Calculated properties

According to HSE06, Cu at the B position in zinc-blende BN (charge +1, spin 3/2, about Td symmetry, nucleus: B with 4 N at 1.54 to 1.57 Å, 2.61 Å from the atom with the most spin, mean of 12 alike) (remark: in a test radical the isotropic part was over 25% off the all-electron value) has a ¹¹B isotropic HFCC of -4.00 MHz and a b(¹¹B) (A∥ = a + 2b) of 0.93 MHz.